We ran r2SCAN+U+rVV10 on Ca2NiO3Br [P4/nmm] and found that its sunlight absorbed by an opaque piece is 81 %, its daylight through a 10 nm film is 86 %, its width of hyperbolic range is 0.00 eV and its mean interband ε2 from 800 to 2500 nm is 5.9.
We ran r2SCAN on Au8InGe2 [C2/m] and found that its mean Bader charge (Au) is -0.23 e, its mean Bader charge (In) is 0.92 e and its mean Bader charge (Ge) is 0.44 e.
We ran r2SCAN on K3Ag4F12 [Im-3] and found that its mean Bader charge (K) is 0.91 e, its mean Bader charge (Ag) is 1.33 e and its mean Bader charge (F) is -0.67 e.
We ran r2SCAN+U shifted to the HSE06 gap on Na2Co2MnO6 [C2/m] and found that its refractive index at long wavelengths is 2.17, its electronic permittivity is 4.73, its refractive index at 589 nm is 2.27, its birefringence at long wavelengths is 0.298, its birefringence at 589 nm is 0.346 and its Abbe number is 16.
When MgCo6SbAs3 [P-6m2] is calculated with r2SCAN, the mean Bader charge (Mg) is 1.66 e, the mean Bader charge (Co) is 0.05 e, the mean Bader charge (Sb) is -0.02 e and the mean Bader charge (As) is -0.64 e.
When K3Na2LiTeO6 [Cc] is calculated with r2SCAN, the distance to the next valence band is 0.00 eV.
We ran r2SCAN+rVV10 on Bi4As3 [R-3m] and found that its mean Bader charge (Bi) is 0.41 e and its mean Bader charge (As) is -0.55 e.
We ran r2SCAN on WMnPd6 [P4/mmm] and found that its field gradient Vzz (W) is 4.10 ×10²¹ V/m², its field gradient's asymmetry (W) is 0.00, its field gradient Vzz (Mn) is 1.10 ×10²¹ V/m², its field gradient's asymmetry (Mn) is 0.00, its quadrupole coupling size (Mn) is 8.77 MHz and its highest NQR line (Mn) is 2.63 MHz.
We ran r2SCAN on Mg2Cu2AgZn5 [P4/mbm] and found that its colour CIELAB (L*) is 92, its colour CIELAB (a*) is -2, its colour CIELAB (b*) is 4 and its colour CIELAB (C*) is 4.
We ran r2SCAN on La2IrAgAl [P21/m] and found that its elastic constant (C44) is 8.8 GPa, its elastic constant (C55) is 29.2 GPa, its elastic constant (C66) is 24.0 GPa, its elastic constant (C15) is 2.1 GPa, its elastic constant (C25) is 5.2 GPa and its elastic constant (C35) is 3.5 GPa.
When Sr2BiInS5 [Cmc21] is calculated with r2SCAN+rVV10 shifted to the HSE06 gap, the refractive index at 589 nm (along a) is 2.83, the refractive index at 589 nm (along b) is 2.71 and the refractive index at 589 nm (along c) is 2.78.
When Mg2Ag6Zn3 [C2/m] is calculated with r2SCAN, the states at the Fermi level per eV per atom of its element (Ag 4d) is 0.034 and the states at the Fermi level per eV per atom of its element (Zn 3d) is 0.005.